Computed values

Q: What does RPBE+D3 give for a CuAl<sub>4</sub>(001) slab (space group Immm, #71) (14.0 Å film)?
A: The WF is 3.88 eV.

Q: What does GGA-PBEsol give for a L12 TiPd<sub>3</sub>(111) slab (space group Pm-3m, #221) (4.5 Å film)?
A: The WF is 5.07 eV.

Q: What does optB86b-vdW give for the (100) surface of Zr6CN5 (space group C2/m) (9.8 Å film) (remark: doubtful: it includes the strain energy of another functional's geometry)?
A: The specific surface energy is 2.85 J m-2.

Task: estimate the GGA-PBEsol result for the (110) surface of B2 HfCo (space group Pm-3m) (8.8 Å film).
Answer: specific surface energy 1.82 J m-2

Experiment gives GeS2 (phase not stated) a formation enthalpy of -125.4 kJ/mol, or -0.4332 eV/atom (298 K).
Q: What does r²SCAN give for GeS<sub>2</sub> (space group P3<sub>2</sub>21, #154) (remark: doubtful: it includes the strain energy of another functional's geometry)?
A: The formation energy is -0.33 eV/atom.

Q: What does HSE give for Ge substituting for Al (site 1 of 3) in HAl5O8 (space group P63mc) (1 in 10)?
A: The calculated widest band gap in the vicinity of the Fermi level is 3.441 eV and the calculated energy separation between the highest filled and lowest empty states is 0.000 eV.

Q: What does r2SCAN+D4 give for neutral H in an interstitial position (H<sub>i</sub>) in ordered In<sub>2</sub>Te<sub>2.5</sub>S<sub>0.5</sub> (space group Cm, #8) (30-atom cell, from the pure elements) (remark: doubtful: it includes the strain energy of another functional's geometry)?
A: The formation energy is 0.50 eV.

Task: estimate the DFT-LDA result for Al4AsP3 (space group P-43m).
Answer: mean atomic volume 20.6 Å³/atom

Q: What does r²SCAN give for Al substituting for Si in TaSi3Ge4 (space group P-43m) (16.7% Al) (remark: doubtful)?
A: The N(E) within ~0.4 eV of E<sub>F</sub> is 0.214 states/eV per atom.

Q: What does GGA-PBE give for the (0001) surface of W4Mo (space group R-3m) (18.2 Å film)?
A: The WF is 4.12 eV.

Task: estimate the DFT-LDA result for a TiGeO<sub>4</sub>(010) slab (space group Cmmm, #65) (6.4 Å film).
Answer: VBM depth below vacuum 8.03 eV

Q: What does GGA-PBEsol give for WRuP<sub>2</sub> (space group Pmn2<sub>1</sub>, #31)?
A: The mean atomic volume is 13.7 Å³/atom.